Calculated properties

- In2GaAl3N6 (Cm): PBE (remark: doubtful: it includes the strain energy of another functional's geometry) ΔE_f -0.83 eV atom⁻¹
- ZrNb4C2N3 (R3m): PET-MAD-S 1.6 (machine-learned potential) ΔE_f -1.11 eV atom⁻¹
- Ru3Ti (Immm, No. 71): PBE ΔE_f -0.10 eV atom⁻¹
- WTiTe4, ultrathin sheet: PBE ΔE_f -0.28 eV atom⁻¹
- V2WCN2 (Pm, No. 6): PBEsol ΔE_f -0.69 eV atom⁻¹
- Zn2HfSiO6 (R3): PBE ΔE_f -2.32 eV atom⁻¹
- ordered Hg0.5Zn0.5S (P3m1, No. 156): LDA ΔE_f -0.57 eV atom⁻¹
- VHfSSe3 (P3m1, No. 156), ferromagnetic order: LDA (remark: doubtful: it includes the strain energy of another functional's geometry) ΔE_f -1.06 eV atom⁻¹
- Ag2HgSn (F-43m): PET-MAD-S 1.6 (machine-learned potential) ΔE_f 0.16 eV atom⁻¹
- rubidium iodide (RbI), ultrathin sheet: MACE-MPA-0 (machine-learned potential) ΔE_f -1.58 eV atom⁻¹
- Zr3CN2 (C2/m, No. 12), C2/m ordered phase, 50% dissimilar pairs: PBEsol ΔE_f -1.66 eV atom⁻¹
- AlSbP2I2 (P2/m, No. 10): PET-MAD-S 1.6 (machine-learned potential) (remark: doubtful: it relaxed to a cell whose proportions differ from the given one's by over 8%) ΔE_f -0.06 eV atom⁻¹
- InB3N4 (Pmm2, No. 25): rev-vdW-DF2 ΔE_f -0.16 eV atom⁻¹
- ordered PbSi0.5Ge1.5 (P3m1, No. 156): PBEsol ΔE_f 0.23 eV atom⁻¹
- Al3PAs2 (P3m1, No. 156): revPBE ΔE_f -0.55 eV atom⁻¹
- Ta2Nb2TiMoN6 (P-6): TPSS (remark: doubtful: it includes the strain energy of another functional's geometry) ΔE_f -1.13 eV atom⁻¹
- AgGaTe2 (Ama2): PBEsol ΔE_f -0.19 eV atom⁻¹; vs experimental value: AgGaTe2 (I-42d): formation enthalpy -140.2 kJ/mol
- InGaSn2O6 (R3, No. 146): PBEsol ΔE_f -1.55 eV atom⁻¹
- ordered FeP0.5As0.5 (P-6m2, No. 187): PBE ΔE_f -0.26 eV atom⁻¹
- Cs3AuTe (P63/mmc): PET-OMAD-S (machine-learned potential) ΔE_f -0.42 eV atom⁻¹
- In2GeSiO7 (Cm): PBE (remark: doubtful: it includes the strain energy of another functional's geometry) ΔE_f -1.87 eV atom⁻¹
- Ti2TaNi6Pt3 (Pmm2, No. 25): PET-OMat-S (machine-learned potential) ΔE_f -0.54 eV atom⁻¹
- AgCu2In (F-43m, No. 216): PET-MAD-S 1.6 (machine-learned potential) ΔE_f 0.08 eV atom⁻¹
- Sr2PbNbO6 (Fm-3m, No. 225): LDA ΔE_f -2.60 eV atom⁻¹